DFT results

* PdBi2 (space group I4/mcm): r2SCAN+rVV10 magnetic moment 0.00 μ_B/atom
* HgGa2Te2 (space group R-3m): r2SCAN+D4 magnetic moment 0.00 μ_B/atom
* (NO2)MoOF5 (space group Cm): r2SCAN+rVV10 magnetic moment 0.00 μ_B/atom
* CaTb3Sc4Te8 (space group R-3m): r²SCAN (remark: 4f moments left out) magnetic moment 0.00 μ_B/atom
* AgZn3 (space group Pmm2): r²SCAN magnetic moment 0.00 μ_B/atom
* Hf3CuBe2Ge3 (space group P-62m): r²SCAN magnetic moment 0.00 μ_B/atom
* Co3Ge (space group Pm-3m): r²SCAN magnetic moment 1.20 μ_B/atom
* Si3O6At (space group C2/m): r²SCAN magnetic moment 0.00 μ_B/atom